At the PET-OMat-S (machine-learned potential) level, V_{Zn}^× (next to 3 S and 1 Se) in Cd2Zn2Se2TeS [No. 156] (32-atom supercell, referenced to the pure elements) shows a defect formation energy of 2.80 eV.

At the DFT-r2SCAN level, a neutral S-on-Cu antisite in CuCrS2 [R3m] (28-atom cell, from the pure elements) (remark: doubtful: it includes the strain energy of another functional's geometry) shows a defect formation energy of 2.35 eV.

At the PET-OMat-S (machine-learned potential) level, a neutral Co interstitial in Co3S4 [I41/amd] (28-atom cell, Co-rich) shows a defect formation energy of 0.42 eV.

According to DFT-PBEsol, V_{Al}^× in MgAl2 [No. 227] (48-atom cell, Mg-rich growth conditions) has a defect formation energy of 0.68 eV.

According to DFT-r2SCAN, V_{S}^× in Na3TaS4 [No. 215] (32-atom supercell, referenced to the pure elements) has a defect formation energy of 4.07 eV.

At the MACE-MPA-0 (machine-learned potential) level, Ga_{Cd}^× in CdGa2O4 spinel (28-atom supercell, referenced to the pure elements) shows a defect formation energy of -1.20 eV.

At the rVV10 level, V_{S}^× (site 3 of 4) in MoSTe [No. 156] (36-atom supercell, referenced to the pure elements) shows a defect formation energy of 3.16 eV.

According to DFT (LDA), V_{O}^× (next to 2 Cd, 1 Mg and 1 Zn) in MgCdZnO3 [No. 8] (36-atom supercell, referenced to the pure elements) (remark: doubtful: it includes the strain energy of another functional's geometry) has a defect formation energy of 3.26 eV.

At the DFT-PBE level, V_{O}^× (site 4 of 6) in SnSiO4 [No. 3] (36-atom supercell, referenced to the pure elements) (remark: doubtful: it includes the strain energy of another functional's geometry) shows a defect formation energy of 1.74 eV.

According to PET-OMat-S (machine-learned potential), V_{N}^× in Al3N2P [No. 44] (30-atom supercell, referenced to the pure elements) has a defect formation energy of 4.25 eV.

According to PBE+D3(BJ), V_{Se}^× (next to 2 Ta and 1 W) in Ta2WMoSe8 [No. 25] (24-atom supercell, referenced to the pure elements) has a defect formation energy of 2.87 eV.

At the PET-OMat-S (machine-learned potential) level, V_{Zr}^× (next to 6 Se) in Zr2Pt3S3Se7 [No. 156] (45-atom supercell, referenced to the pure elements) (remark: doubtful: it includes the strain energy of another functional's geometry) shows a defect formation energy of 6.73 eV.

According to DFT-PBE, V_{Sc}^× in rock-salt ScN [No. 225] (32-atom cell, N-rich growth conditions) has a defect formation energy of 5.35 eV.

According to DFT (LDA), In_{Ga}^× in In3GaSe3S [No. 156] (32-atom supercell, referenced to the pure elements) has a defect formation energy of 0.06 eV.

According to DFT-r2SCAN, V_{Cu}^× in NaCuAs [No. 194] (24-atom supercell, referenced to the pure elements) (remark: doubtful) has a defect formation energy of 1.03 eV.

According to DFT-PBEsol, Al_{Nb}^× (14-fold site) in AlNb2 [No. 194] (36-atom cell, Nb-rich growth conditions) has a defect formation energy of 0.44 eV.

At the PET-OMat-S (machine-learned potential) level, V_{Fe}^× in loellingite FeAs2 (24-atom cell, As-rich growth conditions) shows a defect formation energy of 1.25 eV.

At the DFT-PBEsol level, V_{S}^× (site 3 of 3) in Pb6S5Se [No. 10] (24-atom supercell, referenced to the pure elements) shows a defect formation energy of 2.20 eV.

According to DFT-PBEsol, Cu_{Al}^× in PtCuAl4 [No. 97] (24-atom supercell, referenced to the pure elements) has a defect formation energy of 0.76 eV.

According to r2SCAN+rVV10, V_{Al}^× in ScAlN2 [No. 65] (32-atom supercell under +1.6% (110) biaxial strain ({100} of the parent cubic lattice), pure-element chemical potentials) (remark: doubtful: it includes the strain energy of another functional's geometry) has a defect formation energy of 6.73 eV.

According to DFT-PBEsol, O_{i}^× in CsYO2 [No. 194] (32-atom supercell, referenced to the pure elements) has a defect formation energy of 0.53 eV.

At the DFT-r2SCAN level, a neutral Zr vacancy in HfZrN2 [I41/amd] (32-atom cell, from the pure elements) (remark: doubtful: it includes the strain energy of another functional's geometry) shows a defect formation energy of 2.27 eV.

At the DFT (LDA) level, a neutral Cu vacancy (site 2 of 4) in InCu7O4 [P2/m] (24-atom cell, from the pure elements) (remark: doubtful: it includes the strain energy of another functional's geometry) shows a defect formation energy of 0.10 eV.

At the MACE-MPA-0+D3(BJ) (machine-learned potential) level, S_{Se}^× (site 2 of 3) in Ga4Se3S [No. 156] (+2% biaxial (0001) strain, 32-atom supercell, elemental reference states) shows a defect formation energy of -0.21 eV.